Computed values

solid Sr(C2H12B2N)2(dme) (C2H12B2N has SMILES [BH3-][N+]([BH3-])(C)C), molecular crystal, space group P-1, 4 formula units per primitive cell, hypothetical packing copied from the Ca analogue by rev-vdW-DF2 (remark: this method missed its lab check on differences between like compounds; this functional's sublimation energies depend on the pseudopotentials) => sublimation energy at 0 K without ZPE 129.4 kJ/mol, subl. enthalpy (298 K, ΔE_static − 2RT approximation) 124.4 kJ/mol, cohesive energy of the crystal relative to unrelaxed molecules 139.9 kJ/mol, single-molecule energy change on optimisation in vacuo from the solid-state geometry -10.6 kJ/mol
sublimation reaction 1/2 Ni2(C8H20O4Sb)4(s) = NiC16H40O8Sb2(g), molecular crystal, SG P-1, 1 f.u./primitive cell by PBE0-D4//rev-vdW-DF2 (remark: the same calculation in rev-vdW-DF2 missed its lab check on differences between like compounds) => sublimation energy at 0 K without ZPE 202.7 kJ/mol, subl. enthalpy (298 K, ΔE_static − 2RT approximation) 197.8 kJ/mol
solid W(C11H19N2)2(NtBu)Cl2 (C11H19N2 has SMILES CC(C)(C)c1cc(C(C)(C)C)[n-]n1), molecular lattice, sp. gr. P21/c, primitive-cell Z = 4, hypothetical packing borrowed from the Mo congener, ordered version of a disordered structure by r2SCAN-D4//rev-vdW-DF2 (remark: the same calculation in rev-vdW-DF2 missed its lab check on differences between like compounds) => sublimation energy at 0 K without ZPE 146.7 kJ/mol, subl. enthalpy (298 K, ΔE_static − 2RT approximation) 141.7 kJ/mol, dispersion component (D4) of the static energy of sublimation 102.7 kJ/mol
solid Ru(C5Me5)(CO)2Cl, molecular crystal, space group P-1, 2 formula units per primitive cell, an ordered model of a disordered crystal by r2SCAN+rVV10//rev-vdW-DF2 (remark: the same calculation in rev-vdW-DF2 missed its lab check on differences between like compounds) => sublimation energy at 0 K without ZPE 122.9 kJ/mol, latent heat of sublimation at 298 K 117.8 kJ/mol
the sublimation HgI2(s) → HgI2(g), layered structure, space group P42/nmc, 2 formula units per primitive cell by r2SCAN+rVV10//rev-vdW-DF2 (remark: the same calculation in rev-vdW-DF2 missed its lab check on differences between like compounds; the volume may be wrong, to judge by measurements) => sublimation energy at 0 K without ZPE 90.4 kJ/mol, latent heat of sublimation at 298 K 86.8 kJ/mol
the sublimation Ag4(C6H14PSSe)4(s) → Ag4(C6H14PSSe)4(g) (C6H14PSSe has SMILES CC(C)P(=S)([Se-])C(C)C), molecular crystal, space group P21/c, 4 formula units per primitive cell, an ordered model of a disordered crystal by r2SCAN+rVV10//rev-vdW-DF2 (remark: the same calculation in rev-vdW-DF2 missed its lab check on differences between like compounds) => sublimation energy at 0 K without ZPE 255.7 kJ/mol, subl. enthalpy (298 K, ΔE_static − 2RT approximation) 250.8 kJ/mol
sublimation Ga2(C5H4N)2(Me)4(s) → Ga2(C5H4N)2(Me)4(g) (C5H4N has SMILES [c-]1ccccn1), molecular crystal in C2/c with Z = 4 in the primitive cell, ordered approximant of a disordered structure by r2SCAN-D4//rev-vdW-DF2 (remark: the same calculation in rev-vdW-DF2 missed its lab check on differences between like compounds) => sublimation energy at 0 K without ZPE 117.8 kJ/mol, latent heat of sublimation at 298 K 113.5 kJ/mol, dispersion component (D4) of the static energy of sublimation 77.2 kJ/mol
solid Li(C17H35N4) (C17H35N4 has SMILES CCN(CC)CCN=C(C)C=C(C)[N-]CCN(CC)CC), crystalline molecular solid, P-1 symmetry, primitive-cell Z = 4 by r2SCAN-D4//rev-vdW-DF2 (remark: the same calculation in rev-vdW-DF2 missed its lab check on differences between like compounds) => sublimation energy at 0 K without ZPE 121.5 kJ/mol, subl. enthalpy (298 K, ΔE_static − 2RT approximation) 116.5 kJ/mol, dispersion component (D4) of the static energy of sublimation 78.4 kJ/mol